r2SCAN meta-GGA predicts that Cs₆OS₂ (P3̄m1, #164) (at 0.5 GPa) has a median of the energy distribution of optical transitions of 6.309 eV.
HSE06+BSE gives NaCuSe (Cmme, #67) (ε_biax = +1% in the (001) plane) a median of the energy distribution of optical transitions of 4.534 eV.
r2SCAN meta-GGA predicts that ytterbium(II) iodide (Pnnm, #58) (+5.4% shear, axes [001] and [100]) has a median of the energy distribution of optical transitions of 7.329 eV, an E(ε) − E(0) of 3.286 meV/atom and a shear stress σs of 0.483 GPa.
r2SCAN meta-GGA predicts that zinc antimonate (C2, #5) (using the ZnV₂O₆ cell parameters) (remark: doubtful: the cells may differ in a second way, such as a distortion that only some of them made, so their differences needn't come from the stated change) has a median of the energy distribution of optical transitions of 7.263 eV.
r²SCAN+D3(BJ) gives ruthenium tetroxide (C2/c, #15) (+1.5% uniaxial strain parallel to [100]) a median of the energy distribution of optical transitions of 4.713 eV, an E(ε) − E(0) of 0.291 meV/atom and a tension-positive uniaxial stress of 0.442 GPa.
rev-vdW-DF2 predicts that Pb₂HgO₂Cl₂ (C2/m, #12) (ε_biax = +1.2% in the (010) plane) has a median of the energy distribution of optical transitions of 5.852 eV, an E(ε) − E(0) of 0.679 meV/atom and a mean in-plane stress σ∥ (positive = tensile) of 0.552 GPa.
r2SCAN meta-GGA gives Ba₂Y₂O₅ (P2₁/c, #14) (using the Ba₂Bi₂O₅ cell parameters) (remark: doubtful: a control may not isolate what it is meant to, or may not be quite as described) a median of the energy distribution of optical transitions of 8.052 eV.
SCAN+rVV10 gives Nb₂Os₃Sn₂ (R3m, #160) (-3% uniaxial strain parallel to [0001]) a median of the energy distribution of optical transitions of 2.963 eV, an E(ε) − E(0) of 15.75 meV/atom and a tension-positive uniaxial stress of -9.786 GPa.
MGGAC gives NaO2I (C2/c) a median of the energy distribution of optical transitions of 6.296 eV.
DFT (PBEsol) gives NaLiGeTeO₆ (R3, #146) (using the NaLiTiTeO₆ cell parameters) a median of the energy distribution of optical transitions of 8.886 eV.
DFT (PBEsol) predicts that Ba5Sb2OSe (P4/mmm) has a median of the energy distribution of optical transitions of 3.135 eV and a harmonic mean of the directional hole effective masses of 0.205 m_0.
AK13 gives orthorhombic lead(II) oxide (-1% uniaxial strain parallel to [010]) a median of the energy distribution of optical transitions of 6.036 eV.